Calculated properties

| compound | space group | theory | magnetic moment per atom [Bohr magnetons per atom] |
|---|---|---|---|
| cubic ordered Mg0.75Cd0.25S | No. 215 | r2SCAN+rVV10 | 0.00 |
| triclinic Ta7Nb8PbC16 (tantalum niobium lead carbide) | No. 2 | r2SCAN | 0.00 |
| rhombohedral Th2BiP (thorium bismuth phosphide) | No. 166 | r2SCAN | 0.00 |
| triclinic Y7Zr8NbN16 (yttrium zirconium niobium nitride) | No. 2 | r2SCAN | 0.00 |